Formula  Space group  Case  Theory  Result
HfZrVN₃  P3m1, #156  on the lattice of HfZrTiN3  PBE  density of states N(E) averaged over approximately E_F ± 0.2 eV 0.534 states/eV per atom
PtPdGeSi  P2₁/m, #11  -1% biaxial strain in the (100) plane  r2SCAN  density of states N(E) averaged over approximately E_F ± 0.2 eV 0.245 states/eV per atom; E(ε) − E(0) 2.352 meV/atom; average in-plane stress (tensile positive) -2.368 GPa